formula, space group, case, functional, remark, result, measured
HfPd₂Al, P4/mmm, -, LDA (VWN), doubtful: it includes the strain energy of another functional's geometry, energy relative to the Fm-3m structure 35.04 meV/atom, -
Rh2O3(II)-type gallia, -, -, HSE06, -, calculated smallest direct gap 4.485 eV, "Ga2O3 (β, C2/m): smallest direct gap 4.9 eV (ARPES)"
TaRu₂In, Fm3̄m, -, PBEsol, -, formation energy -0.32 eV per atom, -
SrNiSi₂, R3̄m, -, MACE-MPA-0 (machine-learned potential), -, elastic constant C44 49.07 GPa; Poisson's ratio (Hill average) 0.241; longitudinal speed of sound in a polycrystal 5.895 km/s; transverse speed of sound in a polycrystal 3.445 km/s; elastic Debye temperature 425.4 K, -
TiTaSb, I4/mmm, +5.4% shear strain between [001] and [110], vdW-DF3-opt1, -, density of states within about 0.2 eV of the Fermi level 0.632 states/eV per atom; energy relative to the unstrained cell 5.636 meV/atom; shear stress 1.784 GPa, -
CuAg, P6̄m2, -, PBEsol, -, formation energy 0.13 eV per atom, -
TiNbCu₄Al₂, Pmm2, -, r²SCAN, -, volume 13.9 Å³ per atom, -
C₂Cl₄S₂, P2₁/c, -, rVV10, without LO-TO splitting, highest zone-center phonon 785 cm⁻¹, -
Ra₄S₃O, C2/m, -, PBEsol, -, calculated smallest direct gap 1.974 eV, -
CaVO₂, R3̄m, -, CHGNet 0.3.0 (machine-learned potential), not the ground state, elastic constant C44 57.63 GPa; Poisson's ratio (Hill average) 0.289; longitudinal speed of sound in a polycrystal 6.674 km/s; transverse speed of sound in a polycrystal 3.634 km/s; elastic Debye temperature 520.8 K, -
Cu2ZnSnSeS3, Cm, -, mBEEF, doubtful: it includes the strain energy of another functional's geometry, energy of mixing from Cu2ZnSnS4 and Cu2ZnSnSe4 in the P-42m structure 5.715 meV/atom, -
ScPdAuSn, F-43m, -, PET-MAD-S 1.6 (machine-learned potential), -, shear modulus (Hill average) 16.20 GPa; Young's modulus (Hill average) 46.12 GPa; elastic constant C11 102.9 GPa; elastic constant C12 99.08 GPa; elastic constant C44 45.17 GPa; Poisson's ratio (Hill average) 0.423, -